Simulation summary

formula; symmetry; case; theory; remark; result
cubic Sc2O3; Ia-3, No. 206; substitutional zirconium impurity at the scandium site (ZrSc), lowest-energy configuration for each charge state; DD-r2SCAN; not checked against measurements; "transition level above valence band (+1/-1) 5.84 eV; pressure coefficient of the transition level's height above the valence band (+1/-1) 14 meV/GPa; pressure coefficient of the transition level's depth below the conduction band (+1/-1) -6 meV/GPa"
sinoite (Si2N2O); -; substitutional phosphorus impurity at the silicon site (PSi), lowest-energy configuration for each charge state; DD-r2SCAN; not checked against measurements; "transition level above valence band (+1/-1) 5.68 eV; pressure coefficient of the transition level's height above the valence band (+1/-1) 46 meV/GPa; pressure coefficient of the transition level's depth below the conduction band (+1/-1) 17 meV/GPa"
S at the Mo site of a free-standing 2H-phase Janus MoSSe monolayer; -; -; DFT-HSE06; such values missed their lab check; "transition level above valence band (+1/0) 0.28 eV; transition level below conduction band (+1/0) 1.82 eV; transition level relative to the vacuum level (+1/0) -5.78 eV; transition level above valence band (0/-1) 1.40 eV; transition level below conduction band (0/-1) 0.71 eV; transition level relative to the vacuum level (0/-1) -4.67 eV"
monoclinic HfO2; -; substitutional tellurium impurity at the oxygen site (TeO), lowest-energy configuration for each charge state; DD-r2SCAN; not checked against measurements; "transition level above valence band (+2/0) 3.28 eV; pressure coefficient of the transition level's height above the valence band (+2/0) -4 meV/GPa; pressure coefficient of the transition level's depth below the conduction band (+2/0) 12 meV/GPa"
diamond-cubic Ge; Fd-3m; Y on Ge's site, in its lowest form at each charge; DFT-HSE06; -; "transition level above valence band (+1/-1) 0.06 eV; pressure coefficient of the transition level's height above the valence band (+1/-1) -10 meV/GPa; pressure coefficient of the transition level's depth below the conduction band (+1/-1) 61 meV/GPa"
orthorhombic PbZrO3; -; substitutional silver impurity at the lead site (AgPb), 4h site, CN = 8 (O), d_avg = 2.73 Å; r2SCAN with HSE06 band edges; "less sure for a partly filled d or f shell; the host's gap is unsure; this method missed its lab check"; "transition level above valence band (+1/-1) 0.64 eV; transition level below conduction band (+1/-1) 3.21 eV"
monoclinic As2Se3; P21/c; Ge on As's site, on the 4e site with 3 Se neighbours at a mean 2.42 Å; G0W0@r2SCAN + r2SCAN+rVV10 relaxation energies; "a charge may not be stable; not converged with the cell's size; not checked against measurements"; "transition level above valence band (+1/0) 0.85 eV; transition level above valence band (0/-1) 0.77 eV"
wurtzite AlN; P63mc, No. 186; substitutional titanium impurity at the aluminum site (TiAl); DFT-HSE06; "less sure for a partly filled d or f shell; the host's gap may be too narrow; this method missed its lab check"; "transition level above valence band (+1/0) 3.55 eV; transition level below conduction band (+1/0) 2.05 eV; transition level above valence band (0/-1) 4.91 eV; transition level below conduction band (0/-1) 0.68 eV"